Formula; Space group; Theory; Result
GaTi3N2; P63/mmc; r²SCAN; "C11 357 GPa; C12 90.0 GPa; C13 132 GPa; C33 338 GPa; C44 138 GPa"
AlZr₃N; #63; r²SCAN; "imaginary part of the interband dielectric function at 0.5 eV 26; imaginary part of the interband dielectric function at 0.75 eV 27; imaginary part of the interband dielectric function at 1 eV 19; imaginary part of the interband dielectric function at 1.25 eV 17; imaginary part of the interband dielectric function at 1.5 eV 20; imaginary part of the interband dielectric function at 2 eV 18"
C₁₇H₁₇N₃O₂; #7; r2SCAN+rVV10; energy separation between the two highest valence bands 0.00 eV
Sr₃GeTe₄; #31; r2SCAN+rVV10; "minimum germanium–tellurium bond distance d_min 2.78 angstrom; minimum strontium–tellurium bond distance d_min 3.28 angstrom"
Mg2Mo3O8; P63mc; HSE; calculated band gap 3.0 eV
MnSrGe₂; #11; r²SCAN; DOS(EF) 0.33 per eV per atom
C₇H₈O₉PbS; #2; r2SCAN+rVV10; bulk modulus K 28 GPa
Tl5I6; C2/m; r2SCAN+rVV10; "mean net atomic charge of Tl from Bader analysis 0.60 e; mean net atomic charge of I from Bader analysis -0.50 e"